Calculated properties

TiO2 (P42/mnm), rutile-type structure, in shear on (001) along [010], other stresses relaxed
functional: HSE06 on r2SCAN geometries
remark: the same calculation in r2SCAN missed its lab check; in r2SCAN an instability sets in before the peak
theoretical shear strength estimated at the r2SCAN peak-stress strain: 37.5 GPa

Ag3Sn (#59), D0a, cell axes b < c < a, (001) plane sheared toward [010], stress-free in all other components
functional: RPBE
remark: the same calculation in r2SCAN missed its lab check
theoretical strength in shear τth (first local maximum of the Cauchy stress): 1.86 GPa

TaN (#189), ε phase, shear on (01-10) toward [0001] with the other five stress components relaxed
functional: RPBE
remark: the same calculation in r2SCAN missed its lab check; in r2SCAN an instability sets in before the peak
theoretical strength in shear τth (first local maximum of the Cauchy stress): 27.7 GPa

BeTe (#216), pure shear stress on the (111) plane in the [11-2] direction
functional: DFT-PBEsol
remark: the same calculation in r2SCAN missed its lab check; another distortion may set in much earlier
theoretical strength in shear τth (first local maximum of the Cauchy stress): 6.27 GPa

Mo3Si (#223), Cr3Si-type phase, under pure shear stress on (001) along [110]
functional: DFT-PBEsol
remark: the same calculation in r2SCAN missed its lab check
theoretical strength in shear τth (first local maximum of the Cauchy stress): 22.5 GPa

WC (#187), WC-type phase, under pure shear stress on (0001) along [2-1-10]
functional: DFT-r2SCAN
remark: this method missed its lab check; in r2SCAN an instability sets in before the peak
theoretical strength in shear τth (first local maximum of the Cauchy stress): 46.2 GPa
τ_ideal/G: 0.145

KTaO3 (#221), cubic perovskite phase, pure shear stress on the (110) plane in the [1-10] direction
functional: RPBE
remark: the same calculation in r2SCAN missed its lab check; in r2SCAN an instability sets in before the peak
theoretical strength in shear τth (first local maximum of the Cauchy stress): 25.8 GPa

Ru (Fm-3m), in shear on (001) along [100], other stresses relaxed
functional: DFT-r2SCAN
remark: this method missed its lab check; in r2SCAN an instability sets in before the peak
theoretical strength in shear τth (first local maximum of the Cauchy stress): 38.3 GPa
τ_ideal/G: 0.150

CoFe (#221), pure shear stress on the (112) plane in the [-1-11] direction
functional: RPBE
remark: the same calculation in PBEsol missed its lab check
theoretical strength in shear τth (first local maximum of the Cauchy stress): 7.43 GPa

ScN (#225), pure shear stress on the (001) plane in the [110] direction
functional: RPBE
remark: the same calculation in r2SCAN missed its lab check; in r2SCAN an instability sets in before the peak
theoretical strength in shear τth (first local maximum of the Cauchy stress): 26.1 GPa

BAs (#216), sheared along [11-2] on (111) with all other stress components relaxed to a constant 2 GPa hydrostatic tension, stress and strain in excess of their hydrostatic values
functional: RPBE
remark: not checked against measurements; another distortion may set in much earlier
theoretical strength in shear τth (first local maximum of the Cauchy stress): 18.0 GPa
shear strain (engineering) at peak stress: 42 %

GaSb (#216), (111)[11-2] shear at a constant hydrostatic pressure of 8 GPa, other stress components relaxed, stress and strain relative to the hydrostatic state
functional: DFT-PBEsol
remark: not checked against measurements
theoretical strength in shear τth (first local maximum of the Cauchy stress): 2.34 GPa
shear strain (engineering) at peak stress: 17.5 %

ZrN (#225), pure shear stress on the (111) plane in the [-1-12] direction
functional: DFT-PBEsol
remark: the same calculation in r2SCAN missed its lab check; in r2SCAN an instability sets in before the peak
theoretical strength in shear τth (first local maximum of the Cauchy stress): 27.8 GPa

MoS2 (#194), 2H polytype, pure shear stress on the (10-10) plane in the [-12-10] direction
functional: optB88-vdW
remark: the same calculation in r2SCAN+rVV10 missed its lab check; in r2SCAN+rVV10 an instability sets in before the peak
theoretical strength in shear τth (first local maximum of the Cauchy stress): 10.1 GPa

Ag (#225), pure shear stress on the (111) plane in the [1-10] direction
functional: RPBE
remark: the same calculation in r2SCAN missed its lab check; so low a stress is rough, and there may be a later peak
theoretical strength in shear τth (first local maximum of the Cauchy stress): 1.22 GPa

AlN (#186), ordered alloy with Y substituting for 1 of 4 Al atoms, wurtzite, charge-neutral Al3YN4 cell, space group P3m1, Y occupying entire (0001) planes, (10-10)[-12-10] shear with all other stress components relaxed
functional: HSE06 on r2SCAN geometries
remark: not checked against measurements; the cell distorts with no load, and only one orientation of that was followed; a plane has slipped, so the cell is no longer wurtzite; earlier instabilities weren't tested
theoretical shear strength estimated at the r2SCAN peak-stress strain: 14.4 GPa

BN (#194), layered hexagonal form, shear on (10-10) in [-12-10], remaining stress components zero
functional: r2SCAN+rVV10
remark: this method missed its lab check; in r2SCAN+rVV10 an instability sets in before the peak
theoretical strength in shear τth (first local maximum of the Cauchy stress): 95.6 GPa
τ_ideal/G: 0.263

Ni (#225), pure shear stress on the (111) plane in the [1-10] direction
functional: DFT-PBEsol
remark: this method missed its lab check
theoretical strength in shear τth (first local maximum of the Cauchy stress): 7.22 GPa
τ_ideal/G: 0.086